Computed values

Formula; Case; Method; Remark; Harmonic frequency [cm^-1]
clean Ge(001)-2×1; band of the symmetric Ge-H stretch of GeH3 bonded to Ge (one mode per cell) at the reacting site after the step GeH4(g) → GeH3* + H* (at the two atoms of one dimer (bare Ge and bare Ge)), 2.6 nm² cell; DFT (PBEsol); the product may have lower forms; 2057